DFT results

We ran rev-vdW-DF2 on solid Ta(C5H15N2Si)2Cl3 (C5H15N2Si has SMILES CN(C)[N-][Si](C)(C)C) (crystalline molecular solid, P21/c symmetry, primitive-cell Z = 8) and found that its mean Ta–Cl bond distance is 2.439 Å, its mean Ta–N bond distance is 2.104 Å, its nearest Cl–H distance between neighboring molecules is 2.76 Å, its shortest intermolecular H···H distance is 2.15 Å and its nearest C–H distance between neighboring molecules is 2.84 Å.